Computed values

When the (11-20) surface of Ni4Pd2Pt in R3m (5.3 Å thick) is calculated with MACE-MPA-0 (machine-learned potential), the γ_surf is 1.83 J m-2.

We ran PET-OMat-S+D3(BJ) (machine-learned potential) on a sheet of GaGeSe in R-3m (1 layer) and found that its energy of cleavage is 0.28 J m-2.

When CuTiZrS4 in Imma is calculated with PBEsol, the density of states within about 0.4 eV of the Fermi energy is 0.448 states/eV per atom.

We ran HSE06 on a substitutional tellurium impurity at the sulfur site (next to 2 Cd and 2 Hg) in Cd2HgS4Zn in P-4m2 (substitution level 1/16) (remark: doubtful: it includes the strain energy of another functional's geometry) and found that its energy of substitution is 0.47 eV.